DFT results

Q: What does GW (G0W0 from r2SCAN) give for Ca2HfTiO6 (space group I4/m) (+2.4% uniaxial strain along [100])?
A: The theoretical bandgap is 4.78 eV.

Task: estimate the MS-PBEl result for hexagonal TiS (titanium monosulfide) (space group P-6m2).
Answer: density of states N(E) averaged over approximately EF ± 0.2 eV 0.157 states/eV per atom and mean magnitude of the group velocity on the Fermi surface 2.453 10⁵ m/s